At the B3LYP-D4/C-PCM level, the reaction GeH3-OH + HF + H3O⁺ (Ge–O cleavage, aq) (associative reaction path, 1 M etchant as a preformed complex, 3 added explicit waters) (remark: this method missed its lab check; rough, as its top isn't a saddle) shows a rise in G at 25 °C evaluated between the same two points as the ωB97M-V barrier of 8.0 kJ/mol. At the B3LYP-D4/C-PCM level, the aqueous cleavage of the Si-O bond of Si(CH3)3-OSi(OH)3 (a cluster model of a silylated oxide or low-k film) by water (helped by H3PO4) (3 more waters included explicitly, 1 mol dm⁻³ etchant, proceeds directly with no adduct) (remark: this method missed its lab check) shows a rise in G at 25 °C evaluated between the same two points as the ωB97M-V barrier of 100.7 kJ/mol. According to B3LYP-D4/C-PCM, H2PO4⁻ attack on a WO2(OH)-OWO2OH cluster representing WO3 with W–O bond rupture in aqueous medium (3 additional explicit water molecules, 1 M etchant, pathway in which the metal first binds the incoming group) (remark: this method missed its lab check; the metal has fewer neighbors than in many solids, so may react far more easily than its film; the metal may hold too few waters; ωB97M-V's barriers on metals are below measured ones; forms with a further bridge, which can be much lower, were left out) has a rise in G at 25 °C evaluated between the same two points as the ωB97M-V barrier of 38.8 kJ/mol. According to B3LYP-D4/C-PCM, the aqueous cleavage of the Si-O bond of Si(SiH3)3-OH (a cluster model of silicon) by F⁻ (3 further explicit waters, etchant at 1 mol/L, associative path) (remark: this method missed its lab check) has a rise in G at 25 °C evaluated between the same two points as the ωB97M-V barrier of 87.2 kJ/mol. According to B3LYP-D4/C-PCM, the aqueous cleavage of the Si-O bond of Si(OSiH3)2(OH)-OSiH3 (a cluster model of SiO2) by HO2⁻ (keeping its O-O bond) (3 further explicit waters, etchant at 1 mol/L, associative path) (remark: this method missed its lab check) has a rise in G at 25 °C evaluated between the same two points as the ωB97M-V barrier of 75.7 kJ/mol. According to B3LYP-D4/C-PCM, the attack of HF(aq) that breaks the Si–N bond of Si(NHSiH3)F2-NHSiH3 (a cluster representing silicon nitride) (3 additional explicit water molecules, 1 M etchant, associative mechanism) (remark: this method missed its lab check; ωB97M-V's Si-N barriers are far below those from measured etch rates) has a rise in G at 25 °C evaluated between the same two points as the ωB97M-V barrier of 45.6 kJ/mol. According to B3LYP-D4/C-PCM, H2SO4-induced scission of the Si–O linkage of Si(OH)3-OH in the aqueous phase (associative reaction path, 1 M etchant as a preformed complex, 3 added explicit waters) (remark: this method missed its lab check) has a rise in G at 25 °C evaluated between the same two points as the ωB97M-V barrier of 50.8 kJ/mol. At the B3LYP-D4/C-PCM level, Si nitride Si-N bond cleavage by F⁻ (Si(OH)3-NH2 cluster, water as solvent) (4 additional explicit water molecules, 1 M etchant, associative mechanism) (remark: this method missed its lab check; ωB97M-V's Si-N barriers are far below those from measured etch rates) shows a rise in G at 25 °C evaluated between the same two points as the ωB97M-V barrier of 48.0 kJ/mol.